Calculated properties

We ran r2SCAN meta-GGA on Ti₄NiN₂ (space group Cmcm) and found that its ρλ figure of merit along the worst transport axis is 28.6 ×10⁻¹⁶ Ω m².
We ran r2SCAN meta-GGA on Ir-193 Mossbauer data on UIr₂Zn₂₀ (space group Fd3̄m) and found that its δ(Ir) relative to metallic Ir is -0.58 mm/s.
When Ir2GeSi (space group Pmn21) is calculated with r2SCAN meta-GGA, the wavelength of the dip in reflectivity is 670 nm and the R at the reflectance dip is 34 %.
When NiIr4Ga5 (space group P4/mmm) is calculated with r2SCAN meta-GGA, the number of electrons in occupied 3d states per Ni atom is 8.9, the occupied Ni 3d band centre relative to EF is -2.18 eV, the number of electrons in occupied 5d states per Ir atom is 8.1, the occupied Ir 5d band centre relative to EF is -3.63 eV, the number of electrons in occupied 4s states per Ga atom is 1.0 and the occupied Ga 4s band centre relative to EF is -8.58 eV.
When ScHf3Ge4 (space group Pm) is calculated with r2SCAN meta-GGA, the G-modulus is 61.3 GPa, the Young's modulus of elasticity is 158 GPa, the transverse contraction ratio is 0.29, the D_calc is 9.86 g/cc, the bulk modulus (K) is 125 GPa and the universal anisotropy factor AU is 1.4.
We ran r2SCAN+U+rVV10 on Tl₃CaMn₂Cl₉ (space group P3̄m1) and found that its number of electrons in occupied 6s states per Tl atom is 2.0, its VBM-referenced center of mass of the occupied Tl 6s partial DOS is -3.31 eV, its number of electrons in occupied 6p states per Tl atom is 0.6, its number of electrons in occupied 3d states per Mn atom is 5.2, its VBM-referenced center of mass of the occupied Mn 3d partial DOS is -2.39 eV and its number of electrons in occupied 3p states per Cl atom is 5.6.
We ran r2SCAN meta-GGA on SrIr₃Zn₂ (space group P6/mmm) and found that its V/N is 17.5 A^3/atom.
We ran r2SCAN+rVV10 on C₃H₁₁NO₇P₂Zn (space group P1̄) and found that its bulk modulus B is 31 GPa.